When Li2SbAsO6 (R3) is calculated with GGA-PBEsol, the E_mix (ref. LiAsO3 and LiSbO3, both R-3) is 9.490 meV atom⁻¹.